Calculated properties

Ga5Ir6Mn in Cmmm by DFT (r2SCAN) => states at Fermi level with spin-orbit coupling 0.14 per eV per atom
Ta4VFe3 in Pmmm by DFT (r2SCAN) => states at Fermi level with spin-orbit coupling 0.86 per eV per atom, cohesive energy with spin-orbit coupling 6.10 eV/atom
Al2LaSr2Sb4 in C2/m by r²SCAN+rVV10 => states at Fermi level with spin-orbit coupling 0.40 per eV per atom
SnIrNiMg in I-4m2 by DFT (r2SCAN) => states at Fermi level with spin-orbit coupling 0.35 per eV per atom
Ga2PdIr in P4/mmm by DFT (r2SCAN) => states at Fermi level with spin-orbit coupling 0.28 per eV per atom
BiPd4As in C2/c by DFT (r2SCAN) => states at Fermi level with spin-orbit coupling 0.50 per eV per atom
BiZr5P2 in I4/mcm by DFT (r2SCAN) => states at Fermi level with spin-orbit coupling 0.48 per eV per atom
Ga5Ir2Ba2 in P4/mmm by DFT (r2SCAN) => states at Fermi level with spin-orbit coupling 0.56 per eV per atom
Pt12PdHf3 in P4/mmm by DFT (r2SCAN) => states at Fermi level with spin-orbit coupling 0.63 per eV per atom
PtMnHf2 in P4/mmm by DFT (r2SCAN) => states at Fermi level with spin-orbit coupling 0.82 per eV per atom, cohesive energy with spin-orbit coupling 5.65 eV/atom
SnHfCuS4 in Imma by DFT (r2SCAN) => states at Fermi level with spin-orbit coupling 0.26 per eV per atom
ZnPtPd in Cm by DFT (r2SCAN) => states at Fermi level with spin-orbit coupling 0.49 per eV per atom
iridium (Ir) in P6_3/mmc by DFT (r2SCAN) => states at Fermi level with spin-orbit coupling 0.99 per eV per atom, cohesive energy with spin-orbit coupling 6.35 eV/atom [lab value: Ir (fcc, Fm-3m): cohesive energy = 6.93 eV per atom (0 K)]
Bi2NdLi3 in P-3m1 by DFT (r2SCAN) => states at Fermi level with spin-orbit coupling 0.09 per eV per atom
Sc6C2Sb3 in I4/mmm by DFT (r2SCAN) => states at Fermi level with spin-orbit coupling 0.35 per eV per atom
IrRhNiTa in Pmmm by DFT (r2SCAN) => states at Fermi level with spin-orbit coupling 0.38 per eV per atom, cohesive energy with spin-orbit coupling 6.51 eV/atom
BaAuAl2 in Cmcm by DFT (r2SCAN) => states at Fermi level with spin-orbit coupling 0.41 per eV per atom
IrTi4Sb2 in I4/mcm by DFT (r2SCAN) => states at Fermi level with spin-orbit coupling 0.51 per eV per atom
Ir4Rh4Ni in I4/mmm by DFT (r2SCAN) => states at Fermi level with spin-orbit coupling 1.18 per eV per atom, cohesive energy with spin-orbit coupling 5.70 eV/atom
IrMnCeSi2 in I-4m2 by DFT (r2SCAN) => states at Fermi level with spin-orbit coupling 0.71 per eV per atom
Ga3PdIr2 in P4/mmm by DFT (r2SCAN) => states at Fermi level with spin-orbit coupling 0.22 per eV per atom
La5CuPb3 in P63/mcm by DFT (r2SCAN) => states at Fermi level with spin-orbit coupling 0.71 per eV per atom
AlHf4C2Sb in P-6m2 by DFT (r2SCAN) => states at Fermi level with spin-orbit coupling 0.30 per eV per atom
InAu4Mg in Cmmm by DFT (r2SCAN) => states at Fermi level with spin-orbit coupling 0.30 per eV per atom